Simulation summary

crystal, symmetry, case, theory, remark, result
In2Ga2AsSb3, R-3m, -0.75% uniaxial strain along [0001], r²SCAN, -, average Poisson strain 0.287 %
Ba2PtCu intermetallic, No. 160, biaxially strained by -0.75% in the (0001) plane, LDA, -, average volume per atom 33.0 Å^3/atom
aluminum monotelluride, No. 225, -, N12-SX, -, average volume per atom 23.7 Å^3/atom
Co3PO7, R3m, -, PBEsol, not the ground state, calculated energy band gap 0.00 eV
ordered CdTe0.75Se0.25, No. 215, biaxially strained by +0.8% in the (001) plane, PET-MAD-S 1.6 (machine-learned potential), -, strain energy 0.471 meV/atom; mean in-plane stress σ_∥ (positive = tensile) 0.281 GPa
TiFe3Bi3PbO12, No. 146, -, HSE06, -, calculated energy band gap 3.08 eV
AlGaCu2Te2Se2, No. 5, -, SCAN, doubtful: it includes the strain energy of another functional's geometry, formation enthalpy -0.45 eV per atom
Ga5N4P, I-4m2, +0.5% biaxial strain in the (001) plane, SG4, -, calculated energy band gap 0.00 eV